Simulation summary

With LAK on r2SCAN geometries, we obtain for an O atom (neighbours Ga at 1.86 Å (which has 3 O), Ga at 1.88 Å (4 O), In at 2.08 Å (5 O); 2.97 Å from the defect) at an O vacancy (charge +1; the missing O was bonded to 2 In and 1 Ga; nearest metals Ga at 1.8 Å, In at 2.3 Å, In at 2.4 Å, Ga at 3.2 Å and In at 3.4 Å) in amorphous InGaZnO4 of low density (5.24 g/cm³) (remark: a learned potential made the glass; this form is never the stable one in HSE06) a s-projected atomic spin population (PAW sphere) of 0.005 electrons and a p-electron spin moment of the atom within its PAW sphere of 0.041 electrons.